PBEsol run on SrZrO3 (perovskite, 8 f.u. cell, 1 Zn in place of Zr, 2 La in place of Sr), most stable configuration found, fully relaxed, P1 symmetry, pseudocubic a ≤ b ≤ c (remark: not checked against measurements; includes local shifts around the defects) finished: polar displacement parallel to a averaged over zirconium sites = 0.003 Å, mean Zr polar displacement along the b axis = 0.011 Å, mean Zr polar displacement ⟨uc⟩ = 0.012 Å
LDA run on (110) superlattice composed of the perovskites SrZrO3 and BaZrO3, alternating 1 and 1 cation layers, zero stress, space group P42mc, pseudocubic axes with a ≤ b (remark: not checked against measurements; functionals disagree on whether it's polar) finished: polar displacement parallel to a averaged over zirconium sites = 0.000 Å, mean Zr polar displacement along the b axis = 0.000 Å, mean Zr polar displacement ⟨uc⟩ = 0.024 Å
r²SCAN+rVV10 run on SrZrO3 (perovskite, 8 f.u. cell, 1 Sc in place of Zr, 1 F in place of O), most stable configuration found, fully relaxed, P1 symmetry, pseudocubic a ≤ b ≤ c (remark: not checked against measurements; includes local shifts around the defects) finished: polar displacement parallel to a averaged over zirconium sites = 0.002 Å, mean Zr polar displacement along the b axis = 0.005 Å, mean Zr polar displacement ⟨uc⟩ = 0.022 Å
LDA run on perovskite SrZrO3:Bi,Li (1 Bi_Sr + 1 Li_Sr per 8 f.u.), Pm-symmetry configuration, lowest in energy of those found, stress σ = 0, pseudocubic directions with c ≥ b ≥ a (remark: not checked against measurements; includes local shifts around the defects) finished: polar displacement parallel to a averaged over zirconium sites = 0.000 Å, mean Zr polar displacement along the b axis = 0.032 Å, mean Zr polar displacement ⟨uc⟩ = 0.039 Å
LDA run on perovskite SrZrO3 with 2 N for O and 1 O vacancy in 8 formula units, lowest arrangement found, stress-free, space group P1, pseudocubic axes a ≤ b ≤ c (remark: not checked against measurements; includes local shifts around the defects) finished: polar displacement parallel to a averaged over zirconium sites = 0.010 Å, mean Zr polar displacement along the b axis = 0.006 Å, mean Zr polar displacement ⟨uc⟩ = 0.017 Å
LDA run on perovskite BaZrO3 with 1 Ca substituting for Zr and 1 O vacancy per 8 formula units, Pm-symmetry configuration, lowest in energy of those found, stress σ = 0, pseudocubic directions with c ≥ b ≥ a (remark: not checked against measurements; includes local shifts around the defects) finished: polar displacement parallel to a averaged over zirconium sites = 0.015 Å, mean Zr polar displacement along the b axis = 0.012 Å, mean Zr polar displacement ⟨uc⟩ = 0.000 Å